Calculated properties

According to DFT-HSE06, NaTl<sub>2</sub>TaO<sub>4</sub> (space group Cm, no. 8) has a lowest optical phonon at the zone centre (negative if imaginary) of 36.61 cm⁻¹.
According to OFR2, Sc<sub>4</sub>CNO<sub>2</sub> (space group I4/mmm, no. 139) (remark: doubtful: it includes the strain energy of another functional's geometry) has an energy of formation of -2.40 eV per atom.
At the MACE-MPA-0 (machine-learned potential) level, TiRuPdPt (space group Pmmm, no. 47) shows a bulk modulus of 217 GPa.
According to PBEsol+DMFT, Sr2Rh3Zn (space group R-3m) has a largest lasting moment of a d shell in the paramagnet of 0.115 μB, a largest instantaneous moment of a d shell of 1.072 μB and a mass enhancement of the quasiparticles of 1.222.
According to PET-OMat-S (machine-learned potential), Ag<sub>2</sub>ZnSiS<sub>4</sub> (space group I-4, no. 82) has a lowest optical phonon at the zone centre (negative if imaginary) of 34.72 cm⁻¹, a mean lattice thermal conductivity at 300 K of 0.821 W/(m K), a lattice thermal conductivity across the c axis at 300 K of 0.861 W/(m K), a lattice thermal conductivity along the c axis at 300 K of 0.742 W/(m K) and a mean lattice thermal conductivity at 300 K with a single isotope of each element of 0.827 W/(m K).
At the DFT-PBEsol level, Pb<sub>4</sub>Zn<sub>2</sub>SnTe<sub>7</sub> (space group R3m, no. 160) shows an energy of formation of -0.27 eV per atom.
According to TM, hexagonal Be<sub>3</sub>N<sub>2</sub> ((0001) in-plane biaxial strain of +2.4%) has an energy relative to the unstrained cell of 13.14 meV/atom and a mean in-plane stress, positive in tension of 12.60 GPa.
At the MACE-MPA-0 (machine-learned potential) level, NbVO<sub>5</sub> (space group Ama2, no. 40) ((001) in-plane biaxial strain of +3.6%) shows an energy relative to the unstrained cell of 7.677 meV/atom and a mean in-plane stress, positive in tension of 1.747 GPa.
According to WC, Sn<sub>3</sub>N<sub>4</sub> (space group R-3m, no. 166) (remark: without LO-TO splitting) has a top optical phonon of 617 cm⁻¹.
At the SevenNet-0 (machine-learned potential) level, MgLaNi<sub>2</sub>As<sub>2</sub> (space group P-3m1, no. 164) shows a volume of 17.9 Å³ per atom.
According to HSEsol, Ta<sub>3</sub>V<sub>2</sub> (space group I4/mmm, no. 139) (remark: without LO-TO splitting) has a top optical phonon of 235 cm⁻¹.
According to DFT-PBEsol, SrMg<sub>2</sub>Ti<sub>2</sub>O<sub>7</sub> (space group Imm2, no. 44) (-1% [100] uniaxial strain) has an energy relative to the unstrained cell of 0.786 meV/atom and a uniaxial stress, positive in tension of -2.269 GPa.
According to DFT-HSE06, In<sub>5</sub>Ga<sub>2</sub>P<sub>5</sub>As<sub>2</sub> (space group R3m, no. 160) ((0001) in-plane biaxial strain of -1.5%) has a theoretical band gap of 0.95 eV.
At the WC level, TiRu<sub>2</sub>Pt<sub>2</sub>Al<sub>3</sub> (space group P4mm, no. 99) (remark: doubtful: it includes the strain energy of another functional's geometry) shows an energy of formation of -0.86 eV per atom.
According to DFT-r2SCAN, CrAs<sub>2</sub> (space group Pnnm, no. 58) (remark: not the ground state; doubtful: it relaxed to a cell whose proportions differ from the given one's by over 8%) has an energy of formation of -0.24 eV per atom.
According to mBJ, Hg<sub>3</sub>ZnS<sub>3</sub>Se (space group Pm, no. 6) has a mean electron mass of 0.13 electron masses.